Computed values

methylated amorphous SiO2 (a model of SiOCH), with 2.8 Si-CH3 and 1.4 OH per nm², carrying the product of O-H* + Ru(PhEt)(Et-chd) → O-Ru(PhEt)(Et-chd·H)*, reaction Ru(PhEt)(Et-chd·H)* + H2 → RuH(PhEt)(Et-chd·H)* + H* (with that H on an atom that held the fragment), 1.45 nm² supercell, gas pressure 10 Pa by transition-state theory on optB88-vdW//r2SCAN+rVV10 (remark: not checked against measurements; a by-product's leaving isn't counted; a lower path may exist; a product has no bond to the surface, and might desorb; one patch of a glass that a learned potential made; other bonds change too; the product can fall back, so it assumes a further step that takes 1 s; the slab may have a lower form) → log10 of the net turnover frequency in s⁻¹ at 150 °C, neglecting competing reactions -10.6, log10 of the net turnover frequency in s⁻¹ at 250 °C, neglecting competing reactions -8.0, log10 of the net turnover frequency in s⁻¹ at 350 °C, neglecting competing reactions -7.4, log10 of the net turnover frequency in s⁻¹ at 450 °C, neglecting competing reactions -7.8
pristine Ru(0001), reaction [C6H15O3Si]* + Ru(PhEt)(Et-chd) → [C6H15O3Si]Ru(PhEt)* + Et-chd (Ru(PhEt)(Et-chd) = (1-ethyl-1,4-cyclohexadiene)(ethylbenzene)ruthenium) at a full inhibitor layer of trimethoxy(propyl)silane (bound by Si(nPr)(OMe)3 → SiC6H15O3* + ½ H2; 1.9 per nm²), 1.57 nm² supercell, gas pressure 10 Pa by transition-state theory on optB88-vdW//r2SCAN+rVV10 (remark: not checked against measurements; a spectator ligand has slipped on or left its metal; from a constrained structure, not a true saddle; the products lie above the transition state; with estimated vibrations) → log10 of the net turnover frequency in s⁻¹ at 150 °C, neglecting competing reactions -22.7, log10 of the net turnover frequency in s⁻¹ at 250 °C, neglecting competing reactions -18.4, log10 of the net turnover frequency in s⁻¹ at 350 °C, neglecting competing reactions -15.4
bare Cu(111), reaction Si(nPr)(OMe)3 → Si(nPr)(OMe)2* + OMe* (Si(nPr)(OMe)3 = trimethoxy(propyl)silane), 1.48 nm² cell, gas at 10 Pa by transition-state theory on rev-vdW-DF2//r2SCAN+rVV10 (remark: this method missed its lab check on sticking probabilities; the product can fall back, so it assumes a further step that takes 1 s) → log10 of the net turnover frequency in s⁻¹ at 150 °C, neglecting competing reactions -14.8, log10 of the net turnover frequency in s⁻¹ at 250 °C, neglecting competing reactions -14.9, log10 of the net turnover frequency in s⁻¹ at 350 °C, neglecting competing reactions -15.0, log10 of the net turnover frequency in s⁻¹ at 450 °C, neglecting competing reactions -15.0
clean TiN(100), reaction Mo(PhEt)2 → C16H19Mo* + H* (by C-H scission, on the surface's metal atoms; Mo(PhEt)2 = bis(ethylbenzene)molybdenum) at a full inhibitor layer of bis(dimethylamino)dimethylsilane (bound by SiMe2(NMe2)2 → SiC4H12N* + C2H6N*; 1.1 per nm²), 1.78 nm² supercell, gas pressure 10 Pa by transition-state theory on optB88-vdW//r2SCAN+rVV10 (remark: not checked against measurements; a structure isn't fully relaxed; assumes that the H is carried off; with estimated vibrations) → log10 of the net turnover frequency in s⁻¹ at 150 °C, neglecting competing reactions -12.0, log10 of the net turnover frequency in s⁻¹ at 250 °C, neglecting competing reactions -10.1, log10 of the net turnover frequency in s⁻¹ at 350 °C, neglecting competing reactions -8.7
silicon (100) surface, 2×1 dimer reconstruction, with one hydrogen atom on each dimer atom, reaction Si-H* + PCl3 → Si-Cl* + PHCl2, 1.18 nm² supercell, gas pressure 10 Pa by transition-state theory on optB88-vdW//r2SCAN+rVV10 (remark: r2SCAN+rVV10 missed its lab check on sticking probabilities) → log10 of the net turnover frequency in s⁻¹ at 150 °C, neglecting competing reactions -7.8, log10 of the net turnover frequency in s⁻¹ at 250 °C, neglecting competing reactions -6.2, log10 of the net turnover frequency in s⁻¹ at 350 °C, neglecting competing reactions -5.1, log10 of the net turnover frequency in s⁻¹ at 450 °C, neglecting competing reactions -4.3
amorphous Al2O3 with 7.2 OH per nm², reaction O-H* + HBpin → O-B(pin)* + H2 (HBpin = pinacolborane), 1.11 nm² cell, gas at 10 Pa by transition-state theory on optB88-vdW//r2SCAN+rVV10 (remark: r2SCAN+rVV10 missed its lab check on sticking probabilities; a higher saddle may lie on the way; includes a surface proton's move; one patch of a glass that a learned potential made; other bonds change too; the slab has a lower form) → log10 of the net turnover frequency in s⁻¹ at 150 °C, neglecting competing reactions 3.7, log10 of the net turnover frequency in s⁻¹ at 250 °C, neglecting competing reactions 3.0, log10 of the net turnover frequency in s⁻¹ at 350 °C, neglecting competing reactions 2.3, log10 of the net turnover frequency in s⁻¹ at 450 °C, neglecting competing reactions 1.8
hydroxylated m-ZrO₂(-111) with 4.5 bridging OH/nm², reaction O-H* + HfCl4 → O-HfCl3* + HCl at a full inhibitor layer of bis(dimethylamino)dimethylsilane (bound by SiMe2(NMe2)2 + H* → SiC4H12N* + C2H7N; 2.3 per nm²), less one molecule per cell,, 1.33 nm² supercell, gas pressure 10 Pa by transition-state theory on r2SCAN+rVV10 (remark: not checked against measurements; with estimated vibrations) → log10 of the net turnover frequency in s⁻¹ at 150 °C, neglecting competing reactions -0.4, log10 of the net turnover frequency in s⁻¹ at 250 °C, neglecting competing reactions 2.2, log10 of the net turnover frequency in s⁻¹ at 350 °C, neglecting competing reactions 3.7
pristine W(110), reaction AlMe2(OiPr) → AlC4H10O* + CH3* (AlMe2(OiPr) = isopropoxodimethylaluminium) at a full inhibitor layer of bis(dimethylamino)dimethylsilane (bound by SiMe2(NMe2)2 → SiC4H12N* + C2H6N*; 1.3 per nm²), 1.48 nm² supercell, gas pressure 10 Pa by transition-state theory on optB88-vdW//r2SCAN+rVV10 (remark: not checked against measurements; from a constrained structure, not a true saddle; the product can fall back, so it assumes a further step that takes 1 s; the top may be a constrained point on the way into the layer; with estimated vibrations) → log10 of the net turnover frequency in s⁻¹ at 150 °C, neglecting competing reactions -6.1, log10 of the net turnover frequency in s⁻¹ at 250 °C, neglecting competing reactions -8.0, log10 of the net turnover frequency in s⁻¹ at 350 °C, neglecting competing reactions -9.2
amorphous HfO₂ film surface with an areal OH density of 6.7/nm², reaction AcOH → OAc* + H* (by O-H scission; AcOH = acetic acid), 1.19 nm² supercell, gas pressure 10 Pa by transition-state theory on optB88-vdW//r2SCAN+rVV10 (remark: r2SCAN+rVV10 missed its lab check on sticking probabilities; no saddle was found; one patch of a glass that a learned potential made; other bonds change too; the product can fall back, so it assumes a further step that takes 1 s) → log10 of the net turnover frequency in s⁻¹ at 150 °C, neglecting competing reactions 2.8, log10 of the net turnover frequency in s⁻¹ at 250 °C, neglecting competing reactions -0.3, log10 of the net turnover frequency in s⁻¹ at 350 °C, neglecting competing reactions -2.4, log10 of the net turnover frequency in s⁻¹ at 450 °C, neglecting competing reactions -3.9
bare C54-TiSi2(001), reaction [C5H4N]* + Ru(tmm)(CO)3 → [C5H4N]Ru(tmm)(CO)2* + CO (Ru(tmm)(CO)3 = tricarbonyl(trimethylenemethane)ruthenium) at a full inhibitor layer of pyridine (bound by pyridine → C5H4N* + H*; 3.8 per nm²), 1.57 nm² cell, gas at 10 Pa by transition-state theory on r2SCAN+rVV10 (remark: not checked against measurements; from a constrained structure, not a true saddle; the final products' energy is unknown; the slab has a lower form; with estimated vibrations) → log10 of the net turnover frequency in s⁻¹ at 150 °C, neglecting competing reactions -45.5, log10 of the net turnover frequency in s⁻¹ at 250 °C, neglecting competing reactions -37.3, log10 of the net turnover frequency in s⁻¹ at 350 °C, neglecting competing reactions -31.6
amorphous Si3N4 with 4.3 NH2 and 4.3 NH per nm², reaction N-H* + HfCl4 → N-HfCl3* + HCl at a full inhibitor layer of HCOOH (bound by HCOOH + NH2* → CHO2* + NH3; 4.3 per nm²), 1.16 nm² cell, gas at 10 Pa by transition-state theory on ωB97M-V//r2SCAN+rVV10 (remark: not checked against measurements; its edge-sharing tetrahedra may be unusually reactive; one patch of a glass that a learned potential made; the slab has a lower form; with estimated vibrations) → log10 of the net turnover frequency in s⁻¹ at 150 °C, neglecting competing reactions -10.7, log10 of the net turnover frequency in s⁻¹ at 250 °C, neglecting competing reactions -6.1, log10 of the net turnover frequency in s⁻¹ at 350 °C, neglecting competing reactions -3.1
(0001) surface of wurtzite CoO bearing 5.7 bridging OH groups per square nanometre, representing cobalt native oxide, reaction O-H* + Ru(EtCp)2 → O-Ru(EtCp)* + EtCpH (Ru(EtCp)2 = bis(ethylcyclopentadienyl)ruthenium), 1.40 nm² supercell, gas pressure 10 Pa by transition-state theory on rev-vdW-DF2//r2SCAN+rVV10 (remark: this method missed its lab check on sticking probabilities; this method nearly closes the oxide's gap) → log10 of the net turnover frequency in s⁻¹ at 150 °C, neglecting competing reactions -12.3, log10 of the net turnover frequency in s⁻¹ at 250 °C, neglecting competing reactions -10.2, log10 of the net turnover frequency in s⁻¹ at 350 °C, neglecting competing reactions -8.7, log10 of the net turnover frequency in s⁻¹ at 450 °C, neglecting competing reactions -7.6
a-MoO₃ with 4.1 OH/nm² (Mo native oxide model), reaction O-H* + MoO2Cl2 → O-MoOCl2(OH)*, 1.46 nm² supercell, gas pressure 10 Pa by transition-state theory on optB88-vdW//r2SCAN+rVV10 (remark: r2SCAN+rVV10 missed its lab check on sticking probabilities; an approximate top, which may be no true saddle; one patch of a glass that a learned potential made; the product can fall back, so it assumes a further step that takes 1 s; with estimated vibrations) → log10 of the net turnover frequency in s⁻¹ at 150 °C, neglecting competing reactions -10.3, log10 of the net turnover frequency in s⁻¹ at 250 °C, neglecting competing reactions -11.0, log10 of the net turnover frequency in s⁻¹ at 350 °C, neglecting competing reactions -11.4, log10 of the net turnover frequency in s⁻¹ at 450 °C, neglecting competing reactions -11.6
Cu₂O(100) with a bridging OH density of 5.6 nm⁻², as a model of the native oxide on Cu, reaction Hf(NMe2)4 → Hf(NMe2)3* + NMe2* (Hf(NMe2)4 = tetrakis(dimethylamido)hafnium) at a full inhibitor layer of 3-hexyne (bound by hexyne + H* → C6H11*; 2.8 per nm²), less one molecule per cell,, 1.43 nm² supercell, gas pressure 10 Pa by transition-state theory on optB88-vdW//r2SCAN+rVV10 (remark: not checked against measurements; a product has no bond to the surface, and might desorb; an unconfirmed saddle; the product can fall back, so it assumes a further step that takes 1 s; with estimated vibrations) → log10 of the net turnover frequency in s⁻¹ at 150 °C, neglecting competing reactions -8.3, log10 of the net turnover frequency in s⁻¹ at 250 °C, neglecting competing reactions -10.2, log10 of the net turnover frequency in s⁻¹ at 350 °C, neglecting competing reactions -11.7
pristine Mo(110), reaction Mo(CO)6 → Mo(CO)5* + CO* at a full inhibitor layer of isopropanol (bound by iPrOH → C3H7O* + ½ H2; 3.9 per nm²), less one molecule per cell,, 1.54 nm² supercell, gas pressure 10 Pa by transition-state theory on optB88-vdW//r2SCAN+rVV10 (remark: not checked against measurements; from a constrained structure, not a true saddle; the inhibitors move aside, over an unknown barrier; with estimated vibrations) → log10 of the net turnover frequency in s⁻¹ at 150 °C, neglecting competing reactions 4.2, log10 of the net turnover frequency in s⁻¹ at 250 °C, neglecting competing reactions 4.2, log10 of the net turnover frequency in s⁻¹ at 350 °C, neglecting competing reactions 4.1